Simulation summary

compound  space group  system  method  remark  result  measured
monoclinic Ga8PAs7  Cm  shear strain of +1.8% between the [001] and [010] directions  DFT (PBE)  -  E(ε) − E(0) 1.059 meV per atom; tangential stress 0.808 GPa  -
monoclinic InSe  -  -  DFT-LDA  -  calculated smallest direct gap 0.879 eV  InSe (hexagonal layered): smallest direct gap 1.4 eV
trigonal GaInNSb  P3m1  ε_biax = -1% in the (0001) plane  MACE-MPA-0 (machine-learned potential)  -  volume per atom 22.2 Å³/atom  -
tetragonal Be2CdGe2  P4/nmm  -  r²SCAN+D3(BJ)  doubtful: it includes the strain energy of another functional's geometry  ΔHf 0.30 eV/atom  -